{"compound": "TiV2Co6Sn3", "space_group": "Immm", "system": "at 4 GPa", "method": "r2SCAN meta-GGA", "longest Sn bond length in the first coordination shell [Å]": 2.596, "relative volume change [%]": -2.050}
{"compound": "Sn2O3", "space_group": "P2_1/c", "system": "-1.5% equibiaxial strain in (001)", "method": "r2SCAN meta-GGA", "longest Sn bond length in the first coordination shell [Å]": 2.232, "perpendicular strain ε_⊥ along the (001) normal [%]": 1.176}